Simulation summary

Crystal; Symmetry; Theory; Remark; Mixing energy relative to Ge₂S₂SeTe and Sn₂S₂SeTe in the Pm structure [meV per atom]
SnGe3S4Se2Te2; Cm; rev-vdW-DF2; doubtful: the cell and its end members may not have kept one structure; 14.60